DFT results

- silanol-terminated SiO2(101) in the α-cristobalite structure, α_OH = 4.9 OH/nm² (single silanols only), reaction O-H* + Mn(MeCp)(CO)3 → O-Mn(CO)3* + MeCpH (first ligand exchange), 1.63 nm² cell: r²SCAN+rVV10 Bader partial charge of the reacting oxygen atom at the transition state -1.45 e, Bader partial charge of the reacting hydrogen atom at the transition state 0.39 e, Bader partial charge of the reacting manganese atom at the transition state 1.17 e
- hydroxylated hexagonal La2O3(0001), with 10.0 OH per nm², reaction O-H* + AlMe3 → O-AlMe2* + CH4 (first ligand exchange), 1.20 nm² cell: r²SCAN+rVV10 Bader partial charge of the reacting oxygen atom at the transition state -1.46 e, Bader partial charge of the reacting hydrogen atom at the transition state 0.55 e, Bader partial charge of the reacting aluminum atom at the transition state 2.46 e, Bader partial charge of the reacting carbon atom at the transition state -0.54 e